FeRuS2 [No. 115], Ru-99 Moessbauer spectrometry by r2SCAN+rVV10 -> δ(Ru) relative to metallic Ru -0.42 mm/s, quadrupole coupling eQV_zz at the Ru site 0.11 mm/s, principal EFG component Vzz at the Ru site 1.40 ×10²¹ V/m², asymmetry parameter η of the Ru EFG tensor 0.00
La3Rh9GeB2 [P-3m1] by r2SCAN meta-GGA -> average Bader volume of La 19.2 Å3, average Bader volume of Rh 18.4 Å3, average Bader volume of Ge 13.5 Å3, average Bader volume of B 6.5 Å3